Within RPBE//r²SCAN+rVV10, the reaction WF6 → WF5* + F* (dissociative adsorption) on bare Pd(111) facet (surface cell area 1.05 nm²) (remark: not checked against measurements; its electronic state is in doubt) is found to have a reactant adsorption energy (negative if bound) of 0.39 eV, an energy change on going from the separated reactants to the product of 2.09 eV and a reaction energy relative to the separated reactants, product at the best site found of 1.99 eV.